DFT results

We ran r²SCAN on Cu$_{2}$Se$_{3}$Si (Cc, monoclinic) and found that its static k value is 12.3.